Calculated properties

Formula	Method	Distance to the nearest Re atom (at the easiest hop's saddle) [Å]	Height above the clean surface's outermost atom (at the easiest hop's saddle) [Å]	Bader charge (at the easiest hop's saddle) [e]	Magnitude of its Hirshfeld spin moment (at the easiest hop's saddle) [μB]
lone Si ad-atom on Re(0001)	r2SCAN+rVV10	2.36	1.87	0.29	0.00